Simulation summary

- H-precovered GaN(0001), reaction site excepted, reaction Mg(C5H5)2(g) + NH2* → NH(MgC5H5)* + C5H6(g) (exchange with a surface group; the two bonds swap partners) at a surface Ga atom, three out of four top-layer atoms carry H, as does an Ga next to the site, 1.05 nm² simulation cell: rev-vdW-DF2//r2SCAN+rVV10 (remark: not checked against measurements; the surface rearranged as it relaxed) transition-state energy relative to an intermediate 1.86 eV, TS energy vs. separated reactants 0.46 eV, reverse barrier from an intermediate 1.14 eV
- methylated amorphous SiO2 as a model for SiOCH, with 2.8 Si–CH3 nm⁻² and 1.4 OH nm⁻², reaction OctSH → C8H17S* + H* (by S-H scission, opening one of the surface's Si-O bonds; OctSH = 1-octanethiol), 2.90 nm² supercell: r2SCAN+rVV10 (remark: this method missed its lab check on barriers; one patch of a glass that a learned potential made; the slab may have a lower form) transition-state energy relative to the adsorbed state 1.45 eV, apparent activation energy relative to the separated reactants 0.56 eV
- LaF3(0001) surface, ligand transfer F* + SiCl4 → Cl* + SiFCl3, which hands Cl to a top La atom (originally bonded to 9 F; already with 1 Cl in place of as many F), 1.33 nm² surface cell: rev-vdW-DF2//r2SCAN+rVV10 (remark: r2SCAN+rVV10 missed its lab check on barriers; other bonds change too; the barrier may be largely the molecule's release from another site) intrinsic barrier from the adsorbed state 0.51 eV, ETS relative to the separated reactants 0.00 eV, reverse barrier height referenced to the adsorbed products 1.00 eV, overall activation barrier including product desorption (maximum energy increase from any state to a subsequent one) 0.51 eV
- amorphous HfO2 with 6.7 OH per nm², reaction O-H* + Hf(MeCp)2Me(OMe) → O-Hf(MeCp)2(OMe)* + CH4 (Hf(MeCp)2Me(OMe) = methoxo(methyl)bis(methylcyclopentadienyl)hafnium), 1.19 nm² cell: rev-vdW-DF2//r2SCAN+rVV10 (remark: r2SCAN+rVV10 missed its lab check on barriers; a lower path may exist; one patch of a glass that a learned potential made) transition-state energy relative to the adsorbed state 0.90 eV, apparent activation energy relative to the separated reactants -0.40 eV